Calculated properties

r2SCAN+rVV10 gives oxygen adatom on a clean platinum (111) surface (surface concentration 0.94E14 cm-2) (remark: the program warned about an electronic state) a total Bader charge summed over the adsorbate atoms, net of nuclear charge of -0.75 e, a work function change upon adsorption of 0.04 eV and an adsorbate magnetic moment, Hirshfeld spin analysis, magnitude of 0.00 Bohr magnetons.
ωB97M-V/C-PCM//B3LYP-D4 predicts that aqueous Si-N acid hydrolysis of SiF3-N(SiH3)2 (SiN cluster model) with H3O⁺ (associative pathway, 3 additional explicit waters, etchant concentration 1 mol/L) (remark: this method missed its lab check; in ωB97M-V/SMD it lies below a neighboring minimum, so is no barrier from that side) has a ΔG(separated reactants → TS2) at 25 °C with 2 H transfers in TS2 of 82.1 kJ/mol.
ωB97X-D3(BJ) predicts that the entrance-channel complex of the gas-phase Zn(C2H5)2 + H → Zn(C2H4)(C2H5) + H2 abstraction (total electron spin 1/2) has an entropy change from the isolated reactants at 298 K and 1 bar of -79.4 J/(mol K), a length of the additional Zn-H bond between the two reactants of 1.55 angstrom, a Mayer bond index of the additional Zn–H bond joining the two reactants of 0.94, a sum of Hirshfeld charges on the atoms of the first reactant of 0.19 e and a fragment spin population of reactant 1 of 0.98.
r2SCAN-D4//ωB97X-D3(BJ) predicts that gaseous HfMe(NMe2) (name: (dimethylamido)(methyl)hafnium) (remark: not checked against measurements; more diffuse functions might bind the anion more) has an anion VDE of 0.35 eV.
r²SCAN gives interstitial O in non-crystalline Ga-Zn oxide of metal ratio Ga:Zn = 1:5 (at a site where it rests at charge 0 as a peroxide ion, with O bonded to Ga at 1.93 Å, Zn at 2.03 Å, Zn at 2.18 Å, and O bonded to Zn at 2.07 Å, Ga at 2.25 Å, Fermi level at the conduction band minimum, against ½O2) (remark: a learned potential made the glass; not checked against measurements, and a related check on crystals missed; a single hole may be bound too weakly; one site in one model) an E_f (q = -1) of -0.31 eV.
RPBE gives the Σ9 (111)/(-1-15)[1-10] asymmetric tilt grain boundary in bcc W (remark: the same calculation in r2SCAN missed its lab check) a γGB of 2.585 J/m^2.
B2GP-PLYP-D3(BJ)//ωB97X-D3(BJ) predicts that the splitting of a free CoCl2(NH2) molecule into neutral CoCl(NH2) and Cl fragments (remark: not checked against measurements; an electronic state is unsure) has a BDE(0 K) of 1.85 eV.
ωB97M-V/SMD//B3LYP-D4 with 12 explicit outer waters and a learned potential's vibrations predicts that the aqueous conversion of [Mn(C2H7NO)(H2O)4]²⁺ (octahedral, sextet, ligand bound by 1 alcohol OH and 1 amine N, protonated at coordinated alcohol O) to [Mn(C2H7NO)(H2O)5]²⁺ (octahedral, sextet, ligand bound by 1 amine N, protonated at alcohol O) (balanced by liquid water; ligand, in any protonation state: ethanolamine) (remark: not checked against measurements; unsure by about 10 kJ/mol; a structure keeps a stray imaginary mode) has a ΔG⦵ at 25 °C of 16.0 kJ/mol.
rev-vdW-DF2 predicts that CH3C(CH)O_ads on cobalt (0001) has a q_Bader(ads) of -0.88 e, an adsorption-induced work function change at a coverage of one adsorbate per 0.85 nm² of -0.68 eV and a highest harmonic vibrational frequency of the adsorbate of 3041 cm-1.
PBEsol on r2SCAN+rVV10 geometries gives Ce in place of Hf at the 180° domain wall on (010) in polar orthorhombic (Pca21) Hf0.5Zr0.5O2 (with the tetragonal pattern reversed and the polar layers in register, which is locally Pbca, cations ordered in planes that alternate along c, charge 0, defect at (0, 0, 0) of the non-polar parent's cell, one defect per 53 Å² of wall, wall moving with oxygen crossing the cation plane) (remark: not checked against measurements) an energy barrier for the domain wall to step through the defect in the easier direction of 0.786 eV, an energy barrier for the domain wall to step through the defect in the harder direction of 0.837 eV, an Ea for domain-wall motion past the defect (overall, easy direction) of 0.823 eV, an overall activation energy for the domain wall to cross the defect, harder direction of 0.837 eV and an activation energy for motion of an equal area of pristine domain wall of 0.729 eV.
RPBE//r2SCAN+rVV10 predicts that the etch step (*Ge)(*Si)SiCl2 + HCl(g) → (*Si)SiCl3 + *GeH (HCl breaking the Si-Ge back bond; once the site has reacted with 1 Cl2; Ge in place of one of the site's Si neighbours) on dimer-reconstructed Si(100)-(2×1) surface with each dimer atom capped by one Cl (periodic surface cell, 1.18 nm² in area) (remark: r2SCAN+rVV10 missed its lab check on barriers; includes the strain of a crowded layer) has an E(TS) − E(adsorbed state) of 1.81 eV, an apparent activation barrier relative to the separated reactants of 2.00 eV, a reverse barrier of 2.04 eV and an Ea,overall (largest rise from any state to a later one) of 2.00 eV.
r2SCAN+rVV10 predicts that the reaction O-H* + MoCl5 → O-MoCl4* + HCl at a full inhibitor layer of butanethiol (bound by BuSH + OH* → C4H9S* + H2O; 2.7 per nm²) on amorphous TiO2 with 4.1×10¹⁴ OH/cm² (1.46 nm² of surface per supercell) (remark: not checked against measurements; one patch of a glass that a learned potential made; other bonds change too) has a reaction energy from the separated reactants to the separated products of 0.01 eV.
r2SCAN+rVV10 predicts that the reaction [C4H12NSi]* + Ru(tmm)(CO)3 → [C4H12NSi]Ru(tmm)(CO)2* + CO (Ru(tmm)(CO)3 = tricarbonyl(trimethylenemethane)ruthenium) at a full inhibitor layer of bis(dimethylamino)dimethylsilane (bound by SiMe2(NMe2)2 + H* → SiC4H12N* + C2H7N; 1.8 per nm²) on amorphous Al2O3 with 7.2×10¹⁴ OH/cm² (1.11 nm² of surface per supercell) (remark: not checked against measurements; an unconfirmed saddle; one patch of a glass that a learned potential made; the slab has a lower form) has a ΔETS (vs. separated reactants) of 1.55 eV and a surface reaction barrier starting from the adsorbed state of 2.09 eV.
ωB97X-D3(BJ) predicts that gaseous SiH3(tBu)⁺ (doublet, cation of: (tert-butyl)silane) has a Si Hirshfeld charge of 0.50 e, a Hirshfeld charge of each terminal hydrogen attached directly to the central silicon of -0.02 e, a Hirshfeld charge on the tert-butyl group of 0.57 e, a Hirshfeld ρs(Si) of 0.24, a Hirshfeld spin population of each monatomic H ligand on the central Si of 0.02 and a Hirshfeld spin population on the tert-butyl ligand of 0.70.
HSE06 on r2SCAN geometries predicts that a Ga atom (neighbours O at 1.81, 1.82 and 1.91 Å; nearest metal Ga at 3.18 Å; 1.68 Å from the defect) with the most spin in its sphere at an O vacancy (charge +1; the missing O was bonded to 2 In and 1 Ga; nearest metals Ga at 1.7 Å, In at 2.0 Å, In at 2.3 Å, Ga at 3.4 Å and Ga at 3.4 Å) in amorphous InGaO_x (In/Ga = 1/2) (remark: not checked against measurements; a learned potential made the glass; this method's Ga and In couplings were 30 to 70% too small in two measured radicals; the isotropic part lacks core polarization; this form is never the stable one in HSE06) has an a_iso for ⁶⁹Ga of 1287 MHz, a principal ⁶⁹Ga hyperfine coupling constant of smallest magnitude of 1227 MHz, a gallium-69 principal hyperfine parameter A of intermediate magnitude of 1229 MHz and a ⁶⁹Ga hyperfine coupling Azz (largest-magnitude principal value) of 1404 MHz.
ωB97M-V//ωB97X-D3(BJ) gives the gas-phase dissociation Ru(allyl)Cl(CO)3⁻ (rearranged) → Ru(allyl)(CO)3 + Cl⁻ (remark: not checked against measurements) an energy of dissociation at 0 K of 1.00 eV.
transition-state theory on r2SCAN+rVV10 gives the reaction [C4H9S]* + HfCp(NMe2)3 → NMe2* + [C4H9S]Hf(C5H5)(NMe2)2 (HfCp(NMe2)3 = (cyclopentadienyl)tris(dimethylamido)hafnium) at a full inhibitor layer of butanethiol (bound by BuSH + OH* → C4H9S* + H2O; 3.3 per nm²) on amorphous HfO2 with 6.7×10¹⁴ OH/cm² (1.19 nm² surface unit cell, gas-phase pressure of 10 Pa) (remark: not checked against measurements; from a constrained structure, not a true saddle; one patch of a glass that a learned potential made; with estimated vibrations) a log10 of net reaction events per site per second at 150 °C, disregarding competing reactions of -11.0, a log10 of net reaction events per site per second at 250 °C, disregarding competing reactions of -9.5 and a log10 of net reaction events per site per second at 350 °C, disregarding competing reactions of -8.6.
RPBE + dilute-defect thermodynamics with r2SCAN vibrations predicts that a vanadium-on-Al antisite defect in Al3V (I4/mmm, No. 139) (multiplicity 2, point symmetry D_4h, Strukturbericht D0_22) (remark: not checked against measurements) has a log10 ceq (per lattice site) at 400 °C, stoichiometric composition of -8.4, a base-10 logarithm of the equilibrium number of defects per lattice site at 400 °C in off-stoichiometric material with 0.2 at.% excess aluminum of -15.9 and a base-10 logarithm of the equilibrium number of defects per lattice site at 400 °C in off-stoichiometric material with 0.2 at.% excess vanadium of -2.7.
rev-vdW-DF2//r2SCAN+rVV10 gives Mo(CO)6 adsorbed on a full inhibitor layer of pyridine (bound by pyridine → C5H4N* + ½ H2; 4.6 per nm²), less one molecule per cell, on clean (110) surface of molybdenum (1.54 nm² of surface per supercell) (remark: not checked against measurements; it binds more strongly between the inhibitors) a molecular ΔE_ads (negative for binding) of -0.35 eV.
r2SCAN ΔSCF on r2SCAN+rVV10 geometries gives an N atom (in C6H20HfN3O3Sn; bonded to 2 C, Sn and Hf) of the adsorbed product of the step Hf-O-H* + Sn(NMe2)4 → Hf-O-Sn(NMe2)3* + HNMe2 (earlier: HfCl4 binds at O-H and loses Cl as HCl, then H2O replaces the grafted group's Cl with OH, releasing HCl (three times)) on α-cristobalite SiO2(101) with 4.9 single silanols per nm² (coverage 0.61 per nm²) (remark: its lab check passed, but had no case like this; the product may have lower forms) a N 1s core-electron binding energy (CEBE) from the adsorbate-free substrate's vacuum level on a scale anchored to one measured line of 404.60 eV.
PBE0-D3(BJ) predicts that gaseous CH3NCCH2 has a permanent electric dipole moment of 1.37 D, an E(HOMO) of -6.63 eV, a calculated HOMO-LUMO gap (E_LUMO − E_HOMO) of 6.44 eV, a zero-point energy of 190.5 kJ/mol and a standard-state entropy at 298 K of 288 J/(mol K).
r²SCAN predicts that an O atom (bonded to 1 In and 3 Zn; 3.32 Å from the defect) at interstitial H (charge -1; as H on metal; nearest metals Zn at 1.7 Å, Zn at 1.8 Å, In at 2.8 Å, Zn at 2.9 Å and Zn at 3.1 Å) in amorphous InZnO_x (In/Zn = 1/1) (remark: not checked against measurements; a learned potential made the glass; usually not the lowest form at this charge; without the cell's charged background, about 0.2 eV higher per unit of positive charge; with the core hole its sign may differ) has an initial-state oxygen 1s core-electron binding energy minus its mean value in the film without defects of -0.12 eV and an O 1s binding energy shift in the initial-state approximation, relative to the same atom without the defect of 0.04 eV.
r²SCAN predicts that diffusion of the Mo vacancy along the coincidence interface of tetragonal MoSi2(110) with bcc Ta(110) (matched at 3:7 surface cells, rotated by 24.7°, Ta strained by 1.4% and -3.1%) (remark: this method missed its lab check; an idealized interface) has an energy barrier to migration along [-111] of 3.87 eV, an in-plane diffusion barrier normal to [-111] of 3.90 eV, a lowest-direction migration energy relative to bulk of -2.03 eV and a migration barrier in the easiest direction minus the bulk's, plus the segregation energy of -3.25 eV.
RPBE//rev-vdW-DF2 gives cyclo-CCCH2CH2CCCH2CH adsorbed on Rh(211) (remark: the same calculation in rev-vdW-DF2 missed its lab check) an energy of formation from CH4(g) and H2(g) of 10.30 eV.
HSE06 predicts that O vacancy in the vicinity of the a-Al2O3/a-ZrO2 interface (3-coordinated site (all Zr) in amorphous ZrO2, 4.2 Å away from interface 1) (remark: one site in one model) has a total spin magnetization in charge state -1 of 1 Bohr magnetons, a d_min(Zr–Zr) across the vacancy, q = -1 of 3.56 angstrom and a Hirshfeld spin on the main spin-bearing atom, Zr, q = -1 of 0.53 Bohr magnetons.
DLPNO-CCSD(T)/CBS//B3LYP-D4 plus ωB97M-V/SMD solvation with no outer waters predicts that the aqueous equilibrium [Zn(H2O)6]²⁺ + C2H2N3⁻ ⇌ [Zn(C2H2N3)(H2O)5]⁺ + H2O (ligand, in any protonation state: 1,2,4-triazole) (remark: the same calculation in ωB97M-V/SMD missed its lab check; the method's mean absolute error on like measurements is 9.5 log units) has a log10 K_assoc at T = 25 °C of 8.5.
r2SCAN+rVV10 gives an adatom of Ti on free-standing monolayer PdSe2 (pentagonal) (remark: such values missed their lab check) a (+/0) thermodynamic transition level above the valence band edge of 0.08 eV, a (+/0) thermodynamic transition level below the conduction band edge of 1.53 eV, a Fermi-level position of the +1/0 charge-state transition, with the vacuum level as zero of -5.53 eV, a (0/−) thermodynamic transition level above the valence band edge of 1.30 eV, a (0/−) thermodynamic transition level below the conduction band edge of 0.31 eV and a Fermi-level position of the 0/-1 charge-state transition, with the vacuum level as zero of -4.32 eV.
ωB97M-V//PBE0-D3(BJ) predicts that the gas-phase reaction TiCp2Cl2 + H2 → TiCp2HCl + HCl (remark: not checked against measurements) has a reaction enthalpy at 298 K of 95.9 kJ/mol, a free energy change ΔG for the reaction at 298 K, 1 bar of 86 kJ/mol, a free energy change ΔG for the reaction at 500 K, 1 bar of 79 kJ/mol and a free energy change ΔG for the reaction at 700 K, 1 bar of 74 kJ/mol.
HSE06 gives an In dopant on a Zr site (In_Zr) in m-ZrO2 (remark: this charge state isn't settled) a shortest In–O bond length, q = +3 of 2.12 angstrom, a Δr(In) from the lattice site, q = +3 of 0.34 angstrom, a shortest In–O bond length, q = +2 of 2.11 angstrom, a Δr(In) from the lattice site, q = +2 of 0.40 angstrom, a shortest In–O bond length, q = +1 of 2.10 angstrom and a Δr(In) from the lattice site, q = +1 of 0.22 angstrom.
r²SCAN predicts that an In atom (with a share of the trapped electrons; neighbours O at 2.13, 2.23 and 2.30 Å; nearest metal Zn at 2.82 Å; 4.48 Å from the defect) at interstitial H (charge -1; as a hydroxyl; nearest metals Zn at 2.3 Å, Zn at 2.4 Å, Ga at 3.0 Å, In at 3.0 Å and Zn at 3.0 Å) in low-density non-crystalline InGaZnO4 (mass density 5.53 g/cm³) (remark: not checked against measurements; a learned potential made the glass; metals trap two of the electrons, and in HSE06 such forms are almost never as stable as charge +1; includes a lasting rearrangement of the glass; without the cell's charged background, about 0.2 eV higher per unit of positive charge; with the core hole its sign may differ) has an initial-state indium 1s core-electron binding energy minus its mean value in the film without defects of 0.20 eV and an In 1s binding energy shift in the initial-state approximation, relative to the same atom without the defect of 0.00 eV.
ωB97M-V//ωB97X-D3(BJ) predicts that the gas-phase dissociation SeH(iPr)⁺ → SeH⁺ + iPr (remark: not checked against measurements) has an energy of dissociation at 0 K of 3.69 eV.
r2SCAN-D4//ωB97X-D3(BJ) gives the splitting of a free CF3CH2OH molecule into neutral OCH2CF3 and H fragments (parent molecule: 2,2,2-trifluoroethanol) (remark: not checked against measurements) a BDE(0 K) of 4.27 eV.